r²SCAN+rVV10 run on free-standing wurtzite (P6_3mc) AlN(0001) slab with 10 cation layers, 2×2 periodicity, ion pairs adsorbed at 3 per 33 Å², OH⁻ on the positive side and H⁺ on the negative side (remark: not checked against measurements) finished: mean QTAIM charge of the cations in cation plane 7 from the surface at the positive end of the polarization = 2.41 e, mean QTAIM charge of the cations in cation plane 8 from the surface at the positive end of the polarization = 2.41 e, mean QTAIM charge of the cations in cation plane 9 from the surface at the positive end of the polarization = 2.41 e, mean QTAIM charge of the cations in cation plane 10 from the surface at the positive end of the polarization = 2.41 e
r²SCAN+rVV10 run on freestanding (011)-oriented Hf0.5Zr0.5O2 thin film 8 cation layers thick, cut from the ferroelectric orthorhombic Pca2_1 phase, polar axis c, Hf and Zr in alternate planes, with 1 × (O²⁻ added on the positive face and O²⁻ taken off on the negative face) per 37 Å² cell (remark: not checked against measurements; it may have no barrier to the lower form; only metastable) finished: mean QTAIM charge of the cations in cation plane 7 from the surface at the positive end of the polarization = 2.65 e, mean QTAIM charge of the cations in cation plane 8 from the surface at the positive end of the polarization = 2.59 e
r²SCAN+rVV10 run on a free-standing (011) film of 8 cation layers cut from polar orthorhombic (Pca21) HfO2, polar axis c, at +1.5% biaxial strain, with 1 × (OH⁻ added on the positive face and H⁺ added on the negative face) per 38 Å² cell (remark: not checked against measurements) finished: mean QTAIM charge of the cations in cation plane 7 from the surface at the positive end of the polarization = 2.68 e, mean QTAIM charge of the cations in cation plane 8 from the surface at the positive end of the polarization = 2.61 e
r²SCAN+rVV10 run on freestanding ZrO2 membrane with (100) faces and 7 cation layers, derived from the antipolar orthorhombic Pbca polymorph, indices in the a, b, c = 10.1, 5.3, 5.1 Å setting, adsorbate-free (remark: not checked against measurements) finished: mean Bader charge of the cations in cation layer 7 from the higher-vacuum-level face = 2.58 e
r²SCAN+rVV10 run on a free-standing (11-20) film of 10 cation layers cut from wurtzite (P63mc) GaN, with 3 HF taken up on each face per 29 Å² cell (remark: not checked against measurements; some molecules are loosely bound and turn easily; sensitive to the arrangement of H) finished: mean Bader charge of the cations in cation layer 7 from the higher-vacuum-level face = 1.62 e, mean Bader charge of the cations in cation layer 8 from the higher-vacuum-level face = 1.63 e, mean Bader charge of the cations in cation layer 9 from the higher-vacuum-level face = 1.67 e, mean Bader charge of the cations in cation layer 10 from the higher-vacuum-level face = 1.80 e
r²SCAN+rVV10 run on a free-standing (210) film of 16 cation layers cut from rock salt (Fm-3m) MgO, 2×1 cell, with 2 H2O taken up on each face per 39 Å² cell (remark: not checked against measurements) finished: cation Bader charge averaged over cation layer 7 on both sides (layer 1 = outermost) = 1.67 e, cation Bader charge averaged over cation layer 8 on both sides (layer 1 = outermost) = 1.67 e